At the r2SCAN + SOC level, hexagonal LiFeAlH6 [P63] shows a r2SCAN band gap with spin-orbit coupling of 1.77 eV.
At the DFT (r2SCAN) level, tetragonal Zr4Ni3Al16 [P4/mmm] shows a Fermi-level density of states of 0.40 per eV per atom.